DFT results

Fe6SnAs (P-6m2), -3% biaxial strain in the (0001) plane | revPBE | average DOS within approximately ±0.2 eV of the Fermi level 0.651 states/eV per atom | spin polarization near E$_{F}$ -5.70 % | maximum atom-resolved spin moment 2.353 μB
GaB2N2P (Imm2) | GGA-PBEsol | average DOS within approximately ±0.2 eV of the Fermi level 0.117 states/eV per atom
PbSnPAs (R3m, no. 160) | AM05+SOC | average DOS within approximately ±0.2 eV of the Fermi level 0.452 states/eV per atom | average electron speed at the Fermi level 6.843 10⁵ m/s
TiPt$_{2}$NiSi$_{4}$ (Pm, no. 6) | GGA-PBE | average DOS within approximately ±0.2 eV of the Fermi level 0.584 states/eV per atom
TiAl (P2/m), +1.5% shear strain between [001] and [010] | GGA-PBEsol | average DOS within approximately ±0.2 eV of the Fermi level 0.710 states/eV per atom | strain energy E$_{s}$ 1.085 meV atom⁻¹ | tangential stress 1.442 GPa
Y$_{2}$Ti$_{2}$O$_{3}$S$_{3}$ (P$\bar{4}$m2, no. 115), P = 7.5 GPa | LDA | average DOS within approximately ±0.2 eV of the Fermi level 0.615 states/eV per atom | maximum atom-resolved spin moment 0.000 μB
MoVN2 (P4/mmm) | PBEsol+SOC (remark: doubtful) | average DOS within approximately ±0.2 eV of the Fermi level 0.751 states/eV per atom
NbSnSe$_{4}$ (P2/m, no. 10) | LDA | average DOS within approximately ±0.2 eV of the Fermi level 0.488 states/eV per atom